## Cu3Au12In in P4/mmm, tetragonal
DFT-r2SCAN results
dNN(Au–Au): 2.82 Å
shortest Cu–Au bond length: 2.82 Å
shortest Au–In bond length: 2.88 Å

## Ti5SiSb3 in P63/mcm
DFT-r2SCAN results
unscreened Drude ħω_p: 2.17 eV
minimum Drude plasma frequency over polarization directions: 1.92 eV
energy of the lowest plasmon mode: 18.04 eV
solar energy absorption of an opaque layer: 45 %
visible light transmittance of a 10 nm film: 28 %
energy width ΔE of the hyperbolic window: 0.00 eV

## C2H4Cl2Pt in P-1
r2SCAN+rVV10 results
cohesion energy calculated with SO coupling: 3.93 eV/atom

## Cs2RbTbCl6 in P21/c
r2SCAN+rVV10 results
effective mass of holes in the b direction: 9.6 m_e
hole effective mass along the a axis: 21 m_e

## TmYCr2O8 in F222, orthorhombic
r2SCAN+U results
remark: 4f levels left out
ΔE_hull: 3 meV atom⁻¹
density: 5.25 g/cc
total magnetization excluding 4f moments: 2 μB per formula unit

## CsLi2Cd2Cl7 in I4/mmm
r2SCAN+rVV10 shifted to the HSE06 gap results
n∞: 1.79
high-frequency dielectric constant: 3.21
index of refraction n for 589 nm light: 1.82
birefringence Δn at long wavelengths: 0.001
Δn(589 nm): 0.002
Abbe value: 35

## HfZrC in C2/m, monoclinic
DFT-r2SCAN results
reflectivity (450 nm): 34 %
reflectivity (550 nm): 34 %
reflectivity (633 nm): 43 %
reflectivity (650 nm): 42 %

## CsRb2SbCl6 in R3, rhombohedral
r2SCAN shifted to the HSE06 gap+SOC results
refractive index for 589 nm light polarised normal to the c axis: 1.79
refractive index along the c axis at 589 nm: 1.77